First-principles data

1. Ge2SiO6 in C2, monoclinic, compare: mixture: LDA against the same mixture energy in LDA above the mixture of its competing phases 105 meV per atom
2. Pt3P2 in Ibam, orthorhombic, compare: mixture: LDA against the same mixture energy in LDA above the mixture of its competing phases 98 meV per atom
3. BeInF3 in Pnma, orthorhombic, compare: mixture: LDA against the same mixture energy in LDA above the mixture of its competing phases 25 meV per atom
4. LaCo2Ga8 in Pbam, orthorhombic, compare: mixture: LDA against the same mixture energy in LDA above the mixture of its competing phases -13 meV per atom
5. ZrTiN2 in R-3m, compare: mixture: LDA against the same mixture energy in LDA above the mixture of its competing phases 54 meV per atom